[DFT-r2SCAN] NiAl₃O₄(OH)₄ (P1̄): incompressibility = 131 GPa
[DFT-HSE06] As₃F (P3̄): theoretical band gap = 1.38 eV
[DFT-r2SCAN] (001) Li₃Be₂(PO₄)F₄ surface (P4̄): E_surf = 0.33 J m⁻²
[r²SCAN+U] LaTi₃O₆ (P2₁2₁2₁): mean atomic volume = 12.1 Å^3/atom
[r²SCAN+U] CrTiO₃ (P1̄): net magnetization = 0.00 μB/atom
[DFT-r2SCAN] Y2Ti3B2 (P63/mmc): max. atomic moment = 1.02 μB, saturation magnetisation μ_0M_s = 0.00 T, magnitude of the spin polarisation P at the Fermi energy = 0.00 %, magnetic energy difference ΔE = E_other − E_FM (lowest-energy other order) = -21 meV per magnetic atom
[r²SCAN+rVV10] In₂V₂Te₅ (P3m1): net magnetization = 0.00 μB/atom
[DFT-r2SCAN] Ba3ScRhBi4 (P-4m2): formation enthalpy = -0.82 eV atom⁻¹
[DFT-r2SCAN] RuCu₃Si₃ (P2₁/m): mean atomic volume = 13.2 Å^3/atom
[DFT-r2SCAN] indium vanadate (InVO₄) (Pbcn): formation enthalpy = -2.23 eV atom⁻¹
[the RPA on the spins' coupling (on r²SCAN+U's orbitals)] CrSi₂O₅ (C2/m): E_AFM − E_FM (RPA) = -156 meV per magnetic atom
[r²SCAN+U] InTiIrO₅ (P1̄): formation enthalpy = -2.03 eV atom⁻¹